Simulation summary

We ran DFT-PBEsol on RbKS3 in Cmc2_1 and found that its cell volume per atom is 28 A^3/atom.
When Ni6PSn2 in P-62m is calculated with DFT-r2SCAN, the density of states within about 0.4 eV of the Fermi energy is 0.301 states/eV per atom.